We ran r2SCAN on a (110)-oriented film of La4Sc (roughly 8 Å in thickness, a {100} face of the cubic parent, outermost lanthanum substituted with lutetium) and found that its work function is 2.82 eV.

When Tl2ZrBr6 (space group C2/m) is calculated with LAK, the calculated band gap is 3.09 eV.